First-principles data

At the r²SCAN+D3(BJ) level, a sheet of WMoS4 (Pmmn) (2 layers) shows a cleavage energy of 0.47 J/m2.

At the PET-MAD-S 1.6 (machine-learned potential) level, a nanosheet of C3 Ge1 Si1 Sn3 (P3m1, no. 156) (2 layers) (remark: doubtful: it includes the strain energy of another functional's geometry) shows a cleavage energy of 0.20 J/m2.

At the r²SCAN+rVV10 level, a nanosheet of Cd1 Cl2 (R-3m, no. 166) (3 layers) shows a cleavage energy of 0.21 J/m2.

At the rev-vdW-DF2 level, a sheet of PbBr2 (Pnma) (3 layers) shows a cleavage energy of 0.16 J/m2.

At the PBE+D3(BJ) level, a nanosheet of S2 Se2 Sn1 Zr1 (Pm, no. 6) (2 layers) shows a cleavage energy of 0.38 J/m2.

According to PET-OMat-S+D3(BJ) (machine-learned potential), a nanosheet of Te5 Zr1 (Cmcm, no. 63) (2 layers) has a cleavage energy of 0.34 J/m2.

At the PBE+D3(BJ) level, a sheet of MoSSe (Pm) (1 layer) shows a cleavage energy of 0.57 J/m2.

At the PBE+D3(BJ) level, a sheet of tetragonal FeTe (P4/nmm) (2 layers) shows a cleavage energy of 0.62 J/m2.

According to PBE+D3(BJ), a nanosheet of aurivilliusite (Hg2OI) (2 layers) (remark: doubtful: the cells may differ in a second way, such as a distortion that only some of them made, so their differences needn't come from the stated change) has a cleavage energy of 0.40 J/m2.

According to PBE+D2, a sheet of CoTe2 (P-3m1) (3 layers) has a cleavage energy of 0.80 J/m2.

According to PBE+D3(BJ), a nanosheet of Br3 In1 (C2/m, no. 12) (1 layer) has a cleavage energy of 0.18 J/m2.

According to rev-vdW-DF2, a nanosheet of Hf1 O4 Zr1 (C2/m, no. 12) (1 layer) has a cleavage energy of 0.29 J/m2.